{"compound": "cubic Sm2MnGa6", "space_group": "Fm-3m, No. 225", "method": "r2SCAN", "V/N [Å³ per atom]": 19.0}
{"compound": "triclinic Ni2CoSbO6", "space_group": "P1, No. 1", "method": "r2SCAN+U", "maximum sphere-projected spin moment [μB]": 2.95}
{"compound": "monoclinic NiPd", "space_group": "C2/m, No. 12", "method": "r2SCAN", "V/N [Å³ per atom]": 12.9}
{"compound": "orthorhombic BiCdInS4", "space_group": "Imma, No. 74", "method": "HSE06", "calculated E_gap [eV]": 1.43}
{"compound": "monoclinic Ac(CN2)Cl", "space_group": "P21/m, No. 11", "method": "r2SCAN", "conduction-band effective mass [mₑ]": 1.40}
{"compound": "triclinic Ag3Mg(AsO4)2", "space_group": "P1, No. 1", "method": "r2SCAN shifted to the HSE06 gap", "refractive index at 36° from [001] at a wavelength of 589 nm": 1.26, "index of refraction at 589 nm along a principal axis tilted 31° from b": 1.62, "RI at 589 nm (vibration direction 20° from a)": 1.97}
{"compound": "Ti6In2CO", "space_group": "Fm-3m", "method": "r2SCAN", "bare Drude plasma energy [eV]": 0.99, "lowest plasmon energy [eV]": 14.94, "solar absorptance αs (opaque) [%]": 48, "daylight transmittance of a 10 nm film [%]": 19, "average interband ε₂ between 800 and 2500 nm": 31}
{"compound": "tetragonal Ti2Ni2IrCuAl2", "space_group": "P-4m2, No. 115", "method": "r2SCAN", "g(EF) [per eV per atom]": 0.59}